Calculated properties

According to r2SCAN, rhombohedral potassium copper arsenide (KCu₄As₂) in R3̄m has a V/N of 17.8 Å3/atom.

At the r2SCAN level, a self-trapped hole (STH) in β-KBH₄ shows a polaron binding energy of 1.51 eV, a trap level above the valence band edge of 3.90 eV, a distortion energy E_dist of 2.39 eV and a hopping barrier of 0.13 eV.